Computed values

B3LYP-D4/C-PCM predicts that the intermediate in the aqueous cleavage of the Si-H bond of SiH(SiH3)2-H (a cluster model of silicon) by F⁻ (4 further explicit waters, etchant at 1 mol/L, associative path; at this point: adduct) has an internuclear distance of the scissile Si–H bond to the leaving group of 1.574 Å, a length of the new Si-F bond of 1.904 Å and a new bond–leaving group bond angle of 179 °.